First-principles data

- Hf2Mn3Ge (R-3m, no. 166): r2SCAN meta-GGA calculated band gap Eg 0.00 eV
- La2YRh9 (R-3m, no. 166): HSE06 hybrid DFT calculated band gap Eg 0.00 eV